Simulation summary

adsorbed HCOOH → adsorbed HCOO + adsorbed H on Ru(0001) bearing 1.3 adsorbed chd per nm², 1.59 nm² cell, chd: 1,3-cyclohexadiene by harmonic transition-state theory on optB88-vdW//rev-vdW-DF2 (remark: the same calculation in rev-vdW-DF2 missed its lab check on clean surfaces' barriers; the search may have missed a lower arrangement of the layer) -> 200 °C forward rate constant, log10(k/s⁻¹) 12.7, 300 °C forward rate constant, log10(k/s⁻¹) 12.8, 400 °C forward rate constant, log10(k/s⁻¹) 12.8, log10 of the backward rate constant in site⁻¹ s⁻¹ at 300 °C and unit coverages 2.7
CHCHC* → CHC* + CH* on Ir(211) precovered with 5.5 O atoms/nm², A = 1.09 nm² by harmonic transition-state theory on RPBE//rev-vdW-DF2 -> 200 °C forward rate constant, log10(k/s⁻¹) -2.4, 300 °C forward rate constant, log10(k/s⁻¹) 0.4, 400 °C forward rate constant, log10(k/s⁻¹) 2.3, log10 of the backward rate constant in site⁻¹ s⁻¹ at 300 °C and unit coverages -5.1